Crystal  Space group  Case  Theory  Remark  Result  measured
cubic perovskite rubidium calcium fluoride  -  -  G0W0 with the Bethe-Salpeter equation (from r2SCAN)  -  energy of the lowest direct exciton by G0W0 and the Bethe-Salpeter equation 9.84 eV; computed binding energy of the exciton that the optical gap counts 1.33 eV  -
SrAl2As2O7  R32  -  HSE06  -  computed least direct gap 5.71 eV  -
SrMg$_2$Bi$_2$  P$\bar{3}$m1  (0001) surface plane  r²SCAN  -  surface energy 0.53 J/m²  -
Th2Mn2Co15  R-3m  (10-11) surface  r²SCAN  -  surface energy 2.03 J/m²  -
orthorhombic MnAl$_6$  -  -  PBEsol+DMFT at 600 K with a fixed double counting, paramagnetic  -  paramagnet's gap by DMFT 0.0 eV; mass enhancement by DMFT 1.25; electronic heat capacity coefficient γ by DMFT, per formula unit 5.8 mJ/(mol K²); largest instantaneous local moment along one axis by DMFT 1.92 μB; paramagnet's largest lasting local moment along one axis by DMFT 0.28 μB  band gap = 0 eV (metallic, no gap)
Zr$_3$Te$_2$  I4/mmm  -  r2SCAN+rVV10  -  density 6.86 g/cm³; energy above competing phases 43 meV/atom; cohesive energy 5.44 eV/atom; states at Fermi level 0.37 per eV per atom  -
Ta$_6$Mo$_5$Fe  Immm  -  r²SCAN  -  volume 16.3 Å³ per atom  -
Ti$_3$Zn$_2$  I4/mmm  -  the RPA on formation and cohesion (on r2SCAN's orbitals)  from hcp Ti  formation energy by the RPA -0.16 eV per atom  -
calcite-type gallium borate  -  -  HSE06  -  formation energy -2.23 eV per atom  -
ZnInPS  R3m  -  r²SCAN  -  shear modulus 32 GPa; Young's modulus 84 GPa  -
NaSbTe$_2$  R$\bar{3}$m  -  r²SCAN  -  volume 31.7 Å³ per atom  -
Ta$_3$Mo$_2$Os  P$\bar{3}$m1  -  r²SCAN  -  magnetic moment 0.00 μB per atom  -
SrCaNb2O7  Cmcm  -  r²SCAN  -  magnetic moment 0.00 μB per atom  -
KBa$_2$Ga$_2$F$_{11}$  I4/mmm  -  r²SCAN  -  density 4.20 g/cm³; energy above competing phases 12 meV/atom; cohesive energy 4.70 eV/atom  -
Ti$_2$MnFe$_3$  P6$_3$/mmc  (11$\bar{2}$1) surface plane  r²SCAN  -  surface energy 2.51 J/m²  -
monoclinic vanadium trioxide  -  gap: own, wavelength: 589, thickness: 500  r2SCAN+U with independent particles and r2SCAN+U's gap  -  spread of the onset of absorption between polarisations 0.27 eV; absorption coefficient at 589 nm 13.30 per μm; limiting solar efficiency of a film 500 nm thick 23.1 %; electronic permittivity by independent particles 7.65  -
Sr2CuSeO6  C2/m  -  HSE06  -  computed least direct gap 2.78 eV; density 5.91 g/cm³; energy above competing phases 122 meV/atom  -
Mn2FeGa3  C2/m  double counting: fixed, bands: pbesol, kelvin: 600  PBEsol+DMFT at 600 K with a fixed double counting  -  magnetic ions' share of the states at the poorer edge of the gap by DMFT, taken as 0 if there is no gap or a wide band sets it 0.00 %  -
MgSiAsP  Cc  (221) surface plane  r²SCAN  -  surface energy 0.84 J/m²  -
α-bismuth niobate  -  -  r²SCAN  -  magnetic moment 0.00 μB per atom  -
fluorite-type AuGa$_2$  -  -  r²SCAN  -  relative energy of the rutile form 171 meV per atom  -
Ba5Cr5O14  P-3m1  -  r2SCAN+U  -  computed band gap 0.21 eV  -
Sm$_4$InS$_2$  Cmcm  (012) surface plane  r2SCAN+rVV10  -  surface energy 1.16 J/m²  -
yttrium oxytungstate (Y$_2$WO$_6$)  I$\bar{4}$2m  -  G0W0 from r2SCAN  -  computed excess of the least direct gap over the band gap by G0W0, before the exciton 0.21 eV  -
Sr$_2$PtO$_3$  Immm  -  HSE06  -  computed band gap 2.06 eV  -
Zn4MnS5  P3m1  -  r²SCAN  -  shear modulus 31 GPa; Young's modulus 81 GPa  -
La3VO6  Cmc21  -  r2SCAN+U  not an altermagnet  spin polarisation of a current along its best direction 0.00 %; largest altermagnetic splitting 0.00 eV; mean altermagnetic splitting 0.000 eV  -
AgIn$_3$As$_2$Te$_2$  P$\bar{4}$m2  -  r2SCAN+rVV10  -  shear modulus 19 GPa; Young's modulus 50 GPa  -
FeCrO$_3$  R$\bar{3}$  (0001) surface plane  r²SCAN  -  surface energy 1.07 J/m²  -
K$_2$SiP$_2$  Ibam  -  LAK  -  computed band gap 1.70 eV  -
Zn$_5$TeSe$_4$  R3m  -  G0W0 from r2SCAN (with r2SCAN's spin-orbit coupling added)  -  computed least direct gap by G0W0 with spin-orbit coupling 1.52 eV; computed excess of the least direct gap over the band gap by G0W0 with spin-orbit coupling 0.00 eV  -
Y$_5$Sb$_3$  P6$_3$/mcm  -  r²SCAN  -  volume 27.7 Å³ per atom  -